Calculated properties

Si(111):H, reaction SiCl4(g) + H* → SiCl3* + HCl(g) (exchange with a surface group; the two bonds swap partners) at a surface Si atom, cell area 1.15 nm² by transition-state theory on HSE06-D3(BJ)//r2SCAN+rVV10 with a ωB97M-V cluster correction (remark: not checked against measurements) -> base-10 log of the elementary-step rate constant, in s⁻¹, from the adsorbed initial state at 800 °C -0.5, base-10 log of the elementary-step rate constant, in s⁻¹, from the adsorbed initial state at 1000 °C 1.6